Computed values

Q: What does r²SCAN give for Al2GeSe (I-42d, tetragonal) (biaxially strained by +3% in the (001) plane)?
A: The softest optical mode frequency at q = 0 (negative if unstable) is 97.07 cm-1, the average high-frequency dielectric constant is 9.431 and the static refractive index n(0) averaged over directions is 3.071.

Q: What does SG4 give for In5GaP4Sb2 (C222, orthorhombic) (+1% strain applied along the [010] axis) (remark: without LO-TO splitting)?
A: The highest-frequency Γ mode without LO–TO splitting is 322 cm-1.

Q: What does PBE0 give for MgCdGe2As4 (I-4, tetragonal) (+2% strain applied along the [100] axis)?
A: The softest optical mode frequency at q = 0 (negative if unstable) is 60.78 cm-1.

Task: estimate the GGA-PBEsol result for TaTiV2N4 (Pmm2, orthorhombic).
Answer: elastic-constant Debye temperature TD 802.0 K